DFT results

alpha-Al2O3 in #167, Fe_i, spin magnetic moments of 1 and 2 μB in charge states -1 and -2, respectively
functional: HSE06 + one-dimensional multiphonon theory
remark: one charge is never the lowest (negative U); the spin is unsure; a lower electronic state was found; the carrier changes its orbital on the way; one vibration describes it poorly; from an extrapolated curve; such values missed their lab check badly, and real capture can be far faster
direct multiphonon electron capture cross-section at room temperature, charge state -1: 2.4e-24 cm²
direct multiphonon electron capture cross-section at 450 K, charge state -1: 2.3e-21 cm²
electron capture coefficient Cn at room temperature by direct multiphonon capture, initial charge state -1: 4.4e-17 cm³/s

amorphous In-Zn-O with In:Zn = 5:1, O atom (bonded to 3 In at 2.06 to 2.16 Å), undefected host, quenched structure no. 4
functional: r²SCAN with semicore states
remark: such values missed their lab check; a learned potential made the glass
¹⁷O quadrupole coupling C_Q (eQV_zz/h): 4.86 MHz

single Bi atom adsorbed on Hf(0001)
functional: transition-state theory on PBEsol
remark: the same calculation in r2SCAN+rVV10 missed its lab check on barriers
per-path rate constant for hopping in the lowest-barrier direction at 25 °C: 2.3e+10 s⁻¹

TaN in Fm-3m, free-standing 1.1 nm thick (100) film, 5 atomic layers, 300 K, current along [001]
functional: PBEsol + non-self-consistent spin-orbit coupling on rescaled r²SCAN geometries
remark: not checked against measurements
G_ball/W (ΔEF = -0.2 eV): 12.6 G₀/nm
G_ball/W (ΔEF = -0.1 eV): 12.9 G₀/nm
G_ball/W (ΔEF = +0.1 eV): 14.2 G₀/nm
G_ball/W (ΔEF = +0.2 eV): 14.0 G₀/nm

perovskite BaTiO3 with 1 Al for Ti and 1 interstitial H in 8 formula units, lowest arrangement found, stress-free, space group P1, pseudocubic axes a ≤ b ≤ c, single domain at 0 K and fixed strain
functional: LDA
remark: the same calculation in r2SCAN+rVV10 missed its lab check; the cell is polar, so this may be a frozen ferroelectric's response
minimum eigenvalue of the total (electronic + ionic) dielectric tensor: 48.8
principal static dielectric constant ε2 (ε1 ≤ ε2 ≤ ε3): 87.0
ε_static (largest eigenvalue): 162

monoclinic HfO2, nearest-neighbor Sc_Hf–C_O pair, O site (3 × Hf, 2.04–2.14 Å), q = +3
functional: r2SCAN
remark: such values missed their lab check
initial-state O 1s core-level binding energy shift relative to the pristine crystal for an atom 3.2 Å from the defect center: 0.54 eV
initial-state O 1s core-level binding energy shift relative to the pristine crystal for an atom 3.3 Å from the defect center: 0.69 eV
initial-state O 1s core-level binding energy shift relative to the pristine crystal for an atom 3.4 Å from the defect center: 0.61 eV
initial-state O 1s core-level binding-energy shift relative to the perfect crystal (single atom 3.5 Å from the defect center, lower value of the 2 inequivalent sites at that distance): 0.54 eV
initial-state O 1s core-level binding energy shift relative to the pristine crystal for an atom 3.5 Å from the defect center (higher value of 2 inequivalent site types at that distance): 0.75 eV
initial-state O 1s core-level binding energy shift relative to the pristine crystal for an atom 3.9 Å from the defect center: 0.91 eV

amorphous phase of InGaZnO4 (3 K/ps quench), O atom (bonded to 1 In, 1 Ga and 1 Zn; 2.57 Å from the defect) at an O vacancy (charge 0; the missing O was bonded to 1 In, 1 Ga and 1 Zn; nearest metals Zn at 1.5 Å, In at 1.6 Å, Ga at 2.6 Å, Ga at 3.3 Å and In at 3.7 Å)
functional: r2SCAN
remark: not checked against measurements; a learned potential made the glass; with the core hole its sign may differ
initial-state chemical shift of the O 1s binding energy from its mean in the defect-free film: -0.27 eV
defect-induced initial-state shift in the O 1s binding energy of the same atom: -0.09 eV

OsAl in Pm-3m, Ru migration by the vacancy mechanism, on Al's site, paired with a vacancy of Al, rich limits set by the pure elements or spontaneous vacancies, ignoring other compounds
functional: r2SCAN
remark: this method missed its lab check; an upper bound; diffusion in real samples may be far faster
Q with thermal equilibrium vacancies (Os-rich limit): 6.13 eV
Q with thermal equilibrium vacancies (Al-rich limit): 7.01 eV

F in-diffusion at Si-terminated ZrSi2(021), c shortest, b longest, most weakly held atom of an adsorbed F layer, 9.8 atoms per nm² (6 per cell), remainder left on the surface, surface minimum to subsurface minimum (≤ 2.58 Å), both lowest-energy sites
functional: r²SCAN+rVV10 + harmonic transition-state theory on rescaled rev-vdW-DF2 geometries and vibrations
remark: not checked against measurements; a whole plane shifted sideways, so it may depend on the slab's size; the saddle leads to a state with another adatom moved
log₁₀(k/s⁻¹) at 200 °C: -32.8
log₁₀(k/s⁻¹) at 300 °C: -24.9
log₁₀(k/s⁻¹) at 400 °C: -19.4

the aqueous cleavage of the Si-F bond of Si(OSiH3)3-F (a cluster model of fluorinated SiO2) by H3PO4, 3 further explicit waters, etchant at 1 mol/L, associative path
functional: LC-ωPBE-D3(BJ)/SMD//B3LYP-D4
remark: this method missed its lab check
ΔGIM relative to the sum of the isolated reactants (adduct intermediate, T = 25 °C): 35.9 kJ mol⁻¹

CH2CHCH* → CHCHCH* + H* on Al/Cu-terminated θ-CuAl2(101)
functional: harmonic transition-state theory on r²SCAN+rVV10//rev-vdW-DF2
remark: the same calculation in rev-vdW-DF2 missed its lab check on barriers; the surface itself rearranges
log10 of the forward rate constant in s⁻¹ at 200 °C: 2.7
log10 of the forward rate constant in s⁻¹ at 300 °C: 4.6
log10 of the forward rate constant in s⁻¹ at 400 °C: 5.9
log10 of the reverse rate coefficient in s⁻¹ per surface site at 300 °C, for unit coverages of the reacting species: 5.6

Al(N(CH3)2)3 adsorbed on Al-terminated RuAl(100) precovered with 2.5 (Cp) per nm², surface cell area 1.61 nm²
functional: optB88-vdW//rev-vdW-DF2
remark: the same calculation in rev-vdW-DF2 missed its lab check on clean surfaces
Ead (negative = bound): -1.14 eV
change in adsorption energy relative to the clean surface (positive = weaker binding): 1.91 eV

Si2H6(ads) → 2 SiH3(ads) on Mo(321) with 6.3 preadsorbed Br atoms per nm², surface cell area 1.11 nm²
functional: harmonic transition-state theory on rev-vdW-DF2
remark: this method missed its lab check on clean surfaces' barriers; an adsorbed state may be short-lived; it may split as it lands; the barrier may be far too high, as the path may not begin at the reactant's lowest pose; the layer rearranges into a higher form than its reference, and a lower one may exist; only an estimate, as no saddle converged
log10 of the forward rate constant in s⁻¹ at 200 °C: 3.9
log10 of the forward rate constant in s⁻¹ at 300 °C: 5.5
log10 of the forward rate constant in s⁻¹ at 400 °C: 6.7

the reaction Al(C2H5)3* → Al(C2H5)2* + C2H5* on Al-terminated Al3Ti(110) precovered with 2.9 CH3CH(CH3)O per nm², 1.4 nm² cell
functional: harmonic transition-state theory on optB88-vdW//rev-vdW-DF2
remark: the same calculation in rev-vdW-DF2 missed its lab check on clean surfaces' barriers; the layer rearranges into a lower form than its reference; any barrier to entering the layer is left out; may be too fast, as any rise to the separated fragments isn't counted
common logarithm of the reaction probability per surface collision from the gas phase at 300 °C, layer blocking not included: -0.8

Si–H bond of the SiGe model cluster SiH2(GeH3)–H oxidized by aqueous H2O2 in the presence of NH3, +3 explicit H2O, [preassociated etchant] = 1 M, stepwise oxidation
functional: r²SCAN-D4/SMD//B3LYP-D4
remark: this method missed its lab check
reactant-complex free energy at 25 °C, referenced to the free reactants: 26.8 kJ mol⁻¹
first transition-state free energy referenced to the reactants at infinite separation (silicon–oxygen bond formation, 25 °C): 53.1 kJ mol⁻¹
ΔGIM relative to the sum of the isolated reactants (adduct intermediate, T = 25 °C): 47.8 kJ mol⁻¹
Gibbs free energy of TS2 (H–O bond formation, Si–H and O–O bond cleavage) relative to the separated reactants at 25 °C: 65.6 kJ mol⁻¹
relative free energy of the product complex (PC) at 25 °C, with the sum of the isolated reactants set to zero: -394.3 kJ mol⁻¹

an O vacancy with added 2 H near the interface of orthorhombic Hf0.5Zr0.5O2(100) on amorphous SiO2, 3.0 Å into the orthorhombic Hf0.5Zr0.5O2 from interface 1
functional: r2SCAN
remark: one site in one model; the same calculation in HSE06 missed its lab check
ε(+2/0) above the valence band of orthorhombic-phase Hf0.5Zr0.5O2: 2.74 eV
ε(0/-1) above the valence band of orthorhombic-phase Hf0.5Zr0.5O2: 4.31 eV

amorphous In-Ga-Zn oxide (In:Ga:Zn = 3:2:1), In atom (bonded to 5 O; 3.66 Å from the defect) at interstitial H (charge -1; as a hydroxyl; nearest metals Ga at 2.6 Å, In at 2.7 Å, In at 2.8 Å, In at 3.0 Å and In at 3.4 Å)
functional: HSE06 on r²SCAN geometries
remark: such values missed their lab check, which had only other elements; a learned potential made the glass; it may ionize in a larger cell; metals trap two of the electrons, and in HSE06 such forms are almost never as stable as charge +1
C_Q(¹¹⁵In): -313 MHz

polar orthorhombic (Pca21) Hf0.75Zr0.25O2 with Ca on 6.25% of the cation sites and compensating vacancies on 3.12% of the O sites, σ = 0, one Hf23Zr7Ca2O62 SQS supercell, coherent polarization reversal with polar/spacer layer exchange
functional: PBEsol
remark: the same calculation in r2SCAN+rVV10 missed its lab check; real films switch at far lower fields
homogeneous-switching coercive field from the path's steepest slope, forward: 9.4 MV/cm
ideal coercive field from the steepest point of the switching energy profile, backward: 4.3 MV/cm

α-cristobalite SiO2(101) with 4.9 single silanols per nm², reaction O-H* + SiMe(OMe)3 + H2O → O-SiMe(OMe)2* + MeOH + H2O (first ligand exchange), 1.63 nm² cell
functional: r²SCAN+rVV10
remark: this method missed its lab check on barriers
activation energy Ea measured from the adsorbed state: 1.25 eV
barrier height measured from the separated reactants: -0.61 eV
reverse barrier height measured from the adsorbed product state: 1.20 eV
largest energy rise from any state to any later state along the reaction coordinate, including product desorption: 1.31 eV

the reaction Ir(EtCp)(chd)* → Ir(chd)* + (EtCp)* on Ir(211) precovered with 7.7 NH per nm², 1.82 nm² cell, chd: 1,3-cyclohexadiene
functional: r²SCAN+rVV10//rev-vdW-DF2
remark: the same calculation in rev-vdW-DF2 missed its lab check on clean surfaces' barriers
transition-state energy relative to the gas-phase reactant: -2.27 eV

V_O–S complex near the Si(001)/HfO2 interface, a-HfO2, 0.3 Å from interface 1 = upper Si(001) surface in contact with HfO2
functional: HISS
remark: one site in one model; a lower structure may be missing; includes a wider rearrangement of the stack; not checked against measurements
energy gain on capture of a free S atom (positive if bound) without change of the charge state +2: 6.36 eV

aqueous-phase [VO(NH3)(OH)(H2O)3]+, distorted Oh, 2S+1 = 2
functional: B3LYP-D4/C-PCM with no outer waters
O–H bond length for the most positively charged H: 0.971 Å
zero-point vibrational energy (ZPVE): 339.3 kJ mol⁻¹
CN of V: 6

HCl adsorbed on Ru/Si-terminated CsCl-type RuSi(110) precovered with 7.2 Cl per nm², 0.97 nm² cell
functional: rev-vdW-DF2
remark: an adsorbed state may be short-lived
Cl–H bond distance in the adsorbate: 1.33 Å

amorphous Ga-Zn oxide (Ga:Zn = 1:1), Ga atom (bonded to 5 O; 3.92 Å from the defect) at interstitial H (charge +1; as a hydroxyl; nearest metals Zn at 2.3 Å, Zn at 2.4 Å, Zn at 2.4 Å, Zn at 2.6 Å and Ga at 3.6 Å)
functional: LAK on r²SCAN geometries
remark: such values missed their lab check; a learned potential made the glass
quadrupole interaction constant C_Q of the ⁷¹Ga nucleus: -17.3 MHz

amorphous Ga-Zn-O with Ga:Zn = 2:1, O atom (neighbours Ga at 1.90 Å (which has 4 O), Ga at 1.94 Å (4 O), Zn at 2.00 Å (4 O); 1.95 Å from the defect) at an O vacancy (charge +2; the missing O was bonded to 2 Ga and 1 Zn; nearest metals Zn at 1.8 Å, Ga at 2.1 Å, Ga at 2.6 Å, Zn at 3.0 Å and Ga at 3.3 Å)
functional: LAK on r²SCAN geometries
remark: such values missed their lab check; a learned potential made the glass
¹⁷O quadrupole coupling C_Q (eQV_zz/h): 4.85 MHz
EFG tensor asymmetry: 0.82

fluorinated wurtzite ZnO(0001) (5.6 bridging F nm⁻²), etch step *ZnF2 + *O + HF(g) + HF(g) → *ZnF2-F + *O-H + HF(g), where F is shared with Zn and Zn (HF splitting its H-F bond over ZnF2 and O, with a second HF as the proton's relay), 1.08 nm² surface cell
functional: HSE06-D3(BJ)//r²SCAN+rVV10
remark: not checked against measurements; a barrierless path may exist; a higher saddle may lie on the way; other bonds change too; the polar slab has an unscreened field; the saddle covers only a later part of the step
overall activation barrier including desorption (largest uphill energy difference from any state to a later one): 1.05 eV

Si0.5Ge0.5(100)(2×1) with two H per dimer (one on each atom), etch step (*Ge)(*Si)(*SiH)GeH + H(g) → (*Ge)(*Si)GeH2 + *SiH• (H• breaking the Ge-Si dimer bond, from the Ge side), at a site with one Ge that starts bonded to H at 1.54, Si at 2.40, Si at 2.46 and Ge at 2.44 Å, whose 2.46 Å bond breaks, 1.22 nm² cell
functional: HSE06-D3(BJ)//r²SCAN+rVV10 with a ωB97M-V cluster correction
remark: not checked against measurements; one random arrangement of the alloy
energy of the product state with respect to the non-interacting reactants: -1.15 eV

Ti diffusion along the coincidence interface of Cu(111) with two sheets of graphene, coincidence lattice of 12:13 surface meshes, azimuthal rotation 16.1°, graphene strained by -1.5% and -1.5%
functional: r²SCAN+rVV10
remark: the same calculation in r2SCAN missed its lab check; an idealized interface
ΔE_sub of Ti relative to the most stable Ti state there: 0.00 eV
relative energy of the substitutional Ti–vacancy pair on Cu sites, referenced to the most stable Ti state there: 0.98 eV
relative energy of the Ti interstitial or interstitialcy, referenced to the most stable Ti state there: 0.81 eV

SiHCl2 adsorbed on Si-terminated PtSi(011) (axes b < a < c) precovered with 4.4 PF3 per nm², 1.58 nm² cell
functional: r²SCAN+rVV10//rev-vdW-DF2
remark: the same calculation in rev-vdW-DF2 missed its lab check on clean surfaces; the surface itself rearranges; the layer rearranges into a higher form than its reference, and a lower one may exist; an adsorbed state may be short-lived; the layer has a lower arrangement that the search missed; the search may have missed a lower arrangement of the layer
formation energy referenced to gas-phase HCl, SiH4 and H2: -2.31 eV
change in adsorption energy relative to the clean surface (positive = weaker binding): 0.54 eV

Be-doped InSb (F-43m, 4.5×10²⁰ cm⁻³, 3.12% of In sites substituted), neutral dopant superlattice, r2SCAN+rVV10 cell parameters of the undoped host
functional: r2SCAN
remark: not checked against measurements
mean lattice strain Δa/a on cell relaxation: -0.470 %
relative change in lattice parameter per unit dopant concentration: -10.42 Å3
calculated bandgap variation arising from impurity-induced lattice strain alone: 0.086 eV

the reactant complex of the gas-phase ligand exchange HfH2(CH3O)2 + BH3 → HfH3(CH3O) + BH2OCH3, singlet
functional: PBE0-D3(BJ)//ωB97X-D3(BJ)
remark: not checked against measurements
298 K enthalpy referenced to the isolated reactants: -234.8 kJ mol⁻¹

tetragonal Ta2Si in #140, free-standing (101) nanofilm (thickness 1.76 nm), 27 atomic layers thick, terminated on each side by Ta 0.34 Å above the next Si plane before relaxation, current in the [010] direction at 300 K
functional: r2SCAN
remark: not checked against measurements
G_ball/W (ΔEF = -0.2 eV): 5.02 G₀/nm
G_ball/W (ΔEF = -0.1 eV): 4.71 G₀/nm
G_ball/W (ΔEF = +0.1 eV): 4.10 G₀/nm
G_ball/W (ΔEF = +0.2 eV): 4.74 G₀/nm